According to vdW-DF-cx, Al<sub>2</sub>BP<sub>3</sub> (space group #156) (-0.5% equibiaxial strain in (0001)) has an energy relative to the unstrained cell of 0.558 meV/atom and a mean in-plane stress, positive in tension of -0.984 GPa.
At the PET-MAD-S 1.6+D3(BJ) (machine-learned potential) level, PoO2 (space group Fm-3m) (+2% biaxial strain in the (001) plane) shows an energy relative to the unstrained cell of 12.07 meV/atom and a mean in-plane stress, positive in tension of 7.129 GPa.
According to r²SCAN, 4H-zinc(II) sulfide (ε_[11-20] = -1.2%, uniaxial) has an energy relative to the unstrained cell of 0.868 meV/atom and a uniaxial stress, positive in tension of -1.188 GPa.
According to r²SCAN, ordered Ga<sub>0.5</sub>Al<sub>0.5</sub>P (space group #160) (+0.75% equibiaxial strain in (0001)) has an energy relative to the unstrained cell of 1.391 meV/atom and a mean in-plane stress, positive in tension of 1.510 GPa.